ωB97X-D3(BJ) run on gaseous ZrF2(NMe2)2⁺, doublet, cation of: bis(dimethylamido)difluorozirconium finished: angle between two Zr–N bonds = 96 °